Simulation summary

## isolated F adatom on Ir(100)
r2SCAN+rVV10 results
remark: this method missed its lab check on barriers
surface migration energy by the hopping mechanism, easiest direction: 0.285 eV

## bixbyite indium sesquioxide, oxygen self-interstitial adjacent to a molybdenum substitutional on indium (O$_{i}$–Mo$_{In}$), q = 0, point group C1
DFT-r2SCAN results
length of the defect's O-Mo bond: 1.817 Å
net μ$_{spin}$: 1 Bohr magnetons

## wurtzite gallium(III) nitride in P6$_{3}$mc, scandium substitutional on gallium adjacent to an iron substitutional on gallium (Sc$_{Ga}$–Fe$_{Ga}$), charge +1, spin 2, about C1 symmetry, nucleus: Fe with 4 N at 1.87 to 1.94 Å, part of the defect and with the most spin
DD-PBE0 on HSE06 geometries results
remark: transition-metal guests' couplings missed their lab check; the orbital term is left out, and may be large
A$_{iso}$(⁵⁷Fe): -13.5 MHz
anisotropic ⁵⁷Fe hyperfine coupling constant b (A∥ = a + 2b): 2.33 MHz

## glassy HfF$_{4}$, ligand transfer F* + Si(CH3)3(NMe2) → NMe2* + SiF(CH3)3, which hands NMe2 to a top Hf atom (originally bonded to 6 F), 1.39 nm² supercell
r2SCAN+rVV10 results
remark: this method missed its lab check on barriers; one site of one small amorphous model
intrinsic barrier from the adsorbed state: 1.40 eV
E$_{TS}$ relative to the separated reactants: -0.32 eV
reverse activation barrier relative to the adsorbed products: 0.74 eV
overall energy barrier, desorption included (largest energy rise from any state to any later state): 1.47 eV